formula	symmetry	case	method	remark	result
Ni3SbI3	Pm	-	PET-OMat-S (machine-learned potential)	-	shear modulus (Hill average) 12.49 GPa; Young's modulus (Hill average) 33.63 GPa; Poisson's ratio (Hill average) 0.347; longitudinal speed of sound in a polycrystal 2.920 km/s; transverse speed of sound in a polycrystal 1.415 km/s; elastic Debye temperature 160.2 K
CdWN2	P63/mmc	on the lattice of ZnWN2	MACE-MPA-0 (machine-learned potential)	doubtful: it relaxed to a cell whose proportions differ from the given one's by over 8%	shear modulus (Hill average) 93.23 GPa; Young's modulus (Hill average) 263.4 GPa; elastic constant C11 656.9 GPa; elastic constant C12 395.4 GPa; elastic constant C13 414.1 GPa; elastic constant C33 775.6 GPa
monoclinic Ba3Cu2P4	C2/m	-	PET-OMat-S (machine-learned potential)	-	shear modulus (Hill average) 34.94 GPa; Young's modulus (Hill average) 86.22 GPa; Poisson's ratio (Hill average) 0.234; longitudinal speed of sound in a polycrystal 4.412 km/s; transverse speed of sound in a polycrystal 2.601 km/s; elastic Debye temperature 298.8 K
cubic Ta6NiAl	Pm-3	-	PET-OMat-S (machine-learned potential)	-	shear modulus (Hill average) 80.96 GPa; Young's modulus (Hill average) 210.2 GPa; elastic constant C11 347.6 GPa; elastic constant C12 86.59 GPa; elastic constant C44 58.22 GPa; Poisson's ratio (Hill average) 0.298
orthorhombic LaFeCuAl5	Imm2	-	MACE-MPA-0 (machine-learned potential)	-	shear modulus (Hill average) 53.00 GPa; Young's modulus (Hill average) 133.7 GPa; Poisson's ratio (Hill average) 0.262; longitudinal speed of sound in a polycrystal 5.927 km/s; transverse speed of sound in a polycrystal 3.367 km/s; elastic Debye temperature 429.6 K
monoclinic Ti2Si2O7	C2/m	-	MACE-MPA-0 (machine-learned potential)	-	shear modulus (Hill average) 45.79 GPa; Young's modulus (Hill average) 125.3 GPa; Poisson's ratio (Hill average) 0.369; longitudinal speed of sound in a polycrystal 7.897 km/s; transverse speed of sound in a polycrystal 3.602 km/s; elastic Debye temperature 538.9 K
tetragonal Cs2KZrOF5	I4mm	-	r²SCAN	-	shear modulus (Hill average) 18.47 GPa; Young's modulus (Hill average) 47.52 GPa; elastic constant C11 59.02 GPa; elastic constant C12 34.27 GPa; elastic constant C13 19.17 GPa
In2GaBN4	I-42m	-	r²SCAN	-	shear modulus (Hill average) 97.87 GPa; Young's modulus (Hill average) 250.7 GPa; elastic constant C11 271.0 GPa; elastic constant C12 141.6 GPa; elastic constant C13 147.7 GPa